First-principles data

DFT-r2SCAN predicts that Ti₃VMo₄Pd₄ (I4mm) has a volume of 15 Å³ per atom.
DFT-r2SCAN predicts that Ti2MoAl8Ni (P3m1) has a volume of 15 Å³ per atom.
optB88-vdW predicts that substitutional Ru on the Ir site (next to 6 Ir, 4 Mg and 4 Zr) in MgZr₂Ir₃ (P4/mmm) (1 in 12) has a density of states within about 0.4 eV of the Fermi level of 0.507 states/eV per atom.
MACE-MPA-0 (machine-learned potential) predicts that Ti₅RuFe₄ (P4/mmm) has a volume of 13 Å³ per atom.
DFT-r2SCAN gives substitutional Cd on the Al site (next to 3 Al, 2 Ni and 3 Pt) in PtNi₃Cu₂Al₄ (P3m1) (1 in 16) a lattice constant a of 4.024 Å, a lattice constant c of 9.875 Å, a mean distance from the doped site to its 8 nearest neighbours of 2.711 Å and a change in volume per atom of 1.100 %.
DFT-r2SCAN predicts that a Sc₂BiO₂(101) slab (I4/mmm) (7.0 Å film) has a surface energy of 1.0 J/m².
DFT-HSE06 predicts that an YNi₄As₂(001) slab (P4₂/mnm) (7.5 Å film) has a theoretical band gap of 0.0 eV.
DFT-PBEsol predicts that a Pb₂SnS₃(100) slab (Immm) (8.3 Å film) has a surface energy of 0.3 J/m².
DFT-r2SCAN predicts that a sheet of Pt₃TeS₄Se (remark: doubtful) has an ionization potential of 5.7 eV.
DFT-PBEsol gives TiPtAu (I4mm) a density of states within about 0.4 eV of the Fermi level of 0.469 states/eV per atom.
DFT-PBEsol gives substitutional C on the Si site in Ge₅Si (P2/m) (1 in 8) a theoretical gap between filled and empty levels of 0.110 eV.
HSE12 gives a Cr₄Ni(010) slab (Fmmm) (3.9 Å film) a density of states within about 0.2 eV of the Fermi level of 0.466 states/eV per atom.
WC predicts that substitutional Mo on the Al site in rock-salt aluminum nitride (1 in 27) (remark: doubtful: it includes the strain energy of another functional's geometry) has a substitution energy of 4.3 eV.
DFT (LDA) gives CaAgCu₄ (I4̄m2) a theoretical band gap of 0.0 eV.
vdW-DF2 predicts that the (001) surface of YRu4P2 (P42/mnm) (7.5 Å film) has a work function of 4.2 eV.
SG4 gives substitutional Rh on the Mo site (6-fold site) in Mo₃B₂ (P4/mbm) (1 in 18) a density of states within about 0.4 eV of the Fermi level of 0.520 states/eV per atom.